DFT results

Compound	Symmetry	Method	Result
monoclinic CeU$_2$O$_7$	C2/m, monoclinic	r2SCAN+U	V/N 13.4 Å³ per atom
Rb₄Ce₃USe₈	No. 166	r2SCAN+rVV10	heat of formation -1.92 eV atom⁻¹
orthorhombic Mg$_2$Cu$_3$Ga$_4$	Fmmm, orthorhombic	r2SCAN	unscreened plasma frequency 5.88 eV; root mean square (RMS) electron velocity on the Fermi surface 7.58 ×10⁵ m/s; λ × ρ$_0$ 12.0 ×10⁻¹⁶ Ω m²; lowest Drude plasma frequency 5.72 eV; largest intraband plasma frequency 6.02 eV; resistivity–mean free path product along the best axis 11.2 ×10⁻¹⁶ Ω m²
hexagonal Ag$_6$ZnAl	P-6m2, hexagonal	r2SCAN	mean Bader charge on silver atoms -0.23 e; mean Bader charge on zinc atoms 0.35 e; mean Bader charge on aluminum atoms 1.03 e
orthorhombic Ba$_2$ZrO$_3$	Immm, orthorhombic	r2SCAN	elastic stiffness C44 44.3 GPa; elastic stiffness C55 30.9 GPa; elastic stiffness C66 49.6 GPa
orthorhombic NdMg$_5$Ni	Cmcm, orthorhombic	r2SCAN	L* 85; CIELAB red-green coordinate a* 0.00; colour coordinate b* 0.00; CIELAB chroma C* 0.00
BaLa5Zn4	P4/mmm	r2SCAN	logarithmic volume derivative of the magnetic moment 2.04; inverse volume compressibility 28.6 GPa
rhombohedral Mn$_3$GeBr$_8$	R-3m, rhombohedral	r2SCAN+U+rVV10	occupied Br 4p band center relative to the valence band maximum -2.60 eV